SnSSe (I212121) | PBEsol | E_form: -0.29 eV per atom
orthorhombic K₂Pd₃Te₄ (Fmmm, No. 69) | PET-OMAD-S (machine-learned potential) | E_form: -0.56 eV per atom
tetragonal BaMnSb (P4/nmm, No. 129) | SevenNet-0 (machine-learned potential) (remark: not the ground state) | E_form: -0.44 eV per atom
cubic Nb₆SnIr (Pm-3, No. 200) | PBEsol | E_form: -0.29 eV per atom
tetragonal LaRuP (P4/nmm, No. 129) | MACE-MPA-0 (machine-learned potential) (remark: doubtful: it relaxed to a cell whose proportions differ from the given one's by over 8%) | E_form: -1.02 eV per atom
tetragonal Ni₂STe (P-4m2, No. 115) | PET-OMat-S (machine-learned potential) | E_form: -0.26 eV per atom
monoclinic Hg₄S₃Se (Cm, No. 8) | r²SCAN+rVV10 | E_form: -0.24 eV per atom
triclinic Au₂Al₂SeS₃ (P1, No. 1) | WC (remark: doubtful: it includes the strain energy of another functional's geometry) | E_form: -0.65 eV per atom
orthorhombic BaCO₃ (Imm2, No. 44) | LDA | E_form: -2.55 eV per atom [measured: BaCO3 (witherite, Pnma): formation enthalpy -1216.3 kJ/mol (298 K)]
tetragonal Ti₄WPd₃ (P4/mmm, No. 123) | PET-MAD-S 1.6 (machine-learned potential) | E_form: -0.42 eV per atom
monoclinic SrSnS₂ (Cm, No. 8) | HSE06 | E_form: -1.35 eV per atom
monoclinic WV₂C₃ (Cm, No. 8) | optB88-vdW (remark: doubtful: it includes the strain energy of another functional's geometry) | E_form: -0.23 eV per atom
BaSrW2O8 (I-4) | PBEsol | E_form: -2.70 eV per atom
tetragonal BaTiSe₃ (P4mm, No. 99) | PBEsol | E_form: -1.46 eV per atom
V5Mo2 (R-3m) | RPA@r²SCAN | E_form: -0.08 eV per atom
In4NP2As (P3m1) | SCAN (remark: doubtful: it includes the strain energy of another functional's geometry) | E_form: -0.12 eV per atom
orthorhombic SrCdOTe (Cmc2₁, No. 36) | PBEsol | E_form: -1.49 eV per atom
rhombohedral Sn₅S₄Se (R-3m, No. 166) | r2SCAN | E_form: -0.41 eV per atom
monoclinic SnGe₃C₂ (Cm, No. 8) | SevenNet-0 (machine-learned potential) (remark: doubtful: it relaxed to a cell whose proportions differ from the given one's by over 8%) | E_form: 0.48 eV per atom
monoclinic Li₄Sr₃SnSiN₆ (Cm, No. 8) | LDA (remark: doubtful: it includes the strain energy of another functional's geometry) | E_form: -0.90 eV per atom
trigonal TlAlMo₂O₈ (P-3m1, No. 164) | PBEsol | E_form: -2.11 eV per atom
MgCdZn5Se7 (R3m) | LDA (remark: doubtful: it includes the strain energy of another functional's geometry) | E_form: -0.70 eV per atom
tetragonal Ti₂IrAg (P4/mmm, No. 123) | r²SCAN+D3(BJ)+SOC | E_form: -0.39 eV per atom
LaRuSi3 (I4mm) | PET-MAD-S 1.6 (machine-learned potential) | E_form: -0.72 eV per atom
monoclinic Na₂LaBiSe₃S (Pm, No. 6) | r2SCAN | E_form: -1.45 eV per atom
tetragonal Ti₂Si (I4/mcm, No. 140) | LDA | E_form: -0.73 eV per atom
monoclinic Rb₂Ra₂O₃ (C2/m, No. 12) | r2SCAN | E_form: -1.89 eV per atom
trigonal Pd₂Fe₇ (P-31m, No. 162) | PET-OMat-S (machine-learned potential) | E_form: 0.10 eV per atom
tetragonal SrMg₂Hf₂O₇ (I4/mmm, No. 139) | MACE-MPA-0 (machine-learned potential) | E_form: -3.29 eV per atom
orthorhombic BaSe₃ (Cmcm, No. 63) | PBEsol | E_form: -1.00 eV per atom
rhombohedral MgPb₄Se₅ (R3m, No. 160) | PBEsol | E_form: -0.47 eV per atom
orthorhombic Hg₃BeSeTe₃ (Pmm2, No. 25) | HSE06 | E_form: -0.31 eV per atom